First-principles data

WC gives As4 Sc3 Y1 (space group #65) a computed bandgap energy of 0.00 eV.
HSEsol gives the (110) surface of Ag2 Pd1 Y3 (space group #123) (d_slab = 10.0 Å) a computed bandgap energy of 0.00 eV.
r2SCAN+rVV10 predicts that At2Br (space group C2) has a computed bandgap energy of 1.05 eV.
HISS gives the (010) surface of Ag1 In1 Te3 Zr1 (space group #11) (d_slab = 8.2 Å) a computed bandgap energy of 1.23 eV.
DFT (r2SCAN) predicts that the (100) surface of Au1 Cs2 H5 (space group #107) (d_slab = 15.5 Å) has a computed bandgap energy of 1.61 eV.
hybrid DFT (HSE06) gives the (110) surface of Mg5Ga4Al4 (space group I4/m) (7.7 Å film) a computed bandgap energy of 0.00 eV.
DFT-LDA predicts that the (110) surface of Ag1 Au1 Ca1 In1 (space group #216) (d_slab = 4.9 Å) has a computed bandgap energy of 0.00 eV.
DFT (PBEsol) gives the (001) surface of B-tantalum pentoxide (space group #15) (d_slab = 5.4 Å) a computed bandgap energy of 2.62 eV. In the lab, bulk Ta2O5 (phase not stated) shows a band gap of 3.85 eV (crystalline).
HSEsol predicts that the (101) surface of Ba1 Ca1 Zn1 (space group #129) (d_slab = 11.1 Å) has a computed bandgap energy of 0.00 eV.
HISS predicts that the (10-11) surface of F6 Mn2 Sr1 (space group #162) (d_slab = 10.5 Å) has a computed bandgap energy of 5.50 eV.
hybrid DFT (HSE06) predicts that the (010) surface of CoTiRhSe4 (space group Cm) (3.5 Å film) has a computed bandgap energy of 1.06 eV.
DFT (PBEsol) predicts that the (11-20) surface of Al2 As1 In2 Sb3 (space group #156) (d_slab = 8.8 Å) has a computed bandgap energy of 1.06 eV.
r2SCAN+SOC predicts that the (010) surface of In1 Pd4 Sb3 (space group #44) (d_slab = 5.6 Å) has a computed bandgap energy of 0.00 eV.
HSEsol gives a nanosheet of S3 Se3 Ti1 Zr2 (space group #8) (1 layer thick) a computed bandgap energy of 0.91 eV.
hybrid DFT (HSE06) predicts that the (001) surface of Ga1 Mn1 Sn1 (space group #139) (d_slab = 12.2 Å) has a computed bandgap energy of 0.00 eV.
HISS predicts that the (101) surface of rubidium calcium fluoride (space group #127) (d_slab = 14.5 Å) has a computed bandgap energy of 8.37 eV. Experiment gives bulk RbCaF3 (Pm-3m) a band gap of 10.9 eV.
hybrid DFT (HSE06) predicts that Sr2ZrMnO6 (space group Fm-3m) (remark: not the ground state) has a computed bandgap energy of 3.43 eV.
hybrid DFT (HSE06) predicts that the (110) surface of CdS (space group P42/mnm) (12.5 Å film) has a computed bandgap energy of 0.22 eV. Experimentally, bulk CdS (P63mc) has a band gap of 2.42 eV (bulk).
DFT-LDA gives La3Ni2Si3 (space group Cmcm) a computed bandgap energy of 0.00 eV.
hybrid DFT (HSE06) predicts that TbB12 (space group Fm-3m) has a computed bandgap energy of 0.00 eV. In the lab, it shows a band gap of 0 eV (UB12 type, metallic, no gap).
SG4 gives the (010) surface of CaNb2O6 (space group C2/m) (3.8 Å film) a computed bandgap energy of 3.46 eV.
hybrid DFT (HSE06) gives Al11 In1 Sb12 (space group #8) a computed bandgap energy of 0.00 eV.
DFT-LDA predicts that O4 Os1 Rb2 (space group #121) has a computed bandgap energy of 1.09 eV.
hybrid DFT (HSE06) gives the (101) surface of As1 F1 La1 Rh1 (space group #129) (d_slab = 3.6 Å) a computed bandgap energy of 0.48 eV.